an adatom of N on free-standing monolayer 1T-PtS2; dielectric-dependent range-separated hybrid r2SCAN; ground-state charge for electron chemical potential at midgap 0.00 e; most positive thermodynamically stable charge 1 e; minimum stable defect charge q<sub>min</sub> -1 e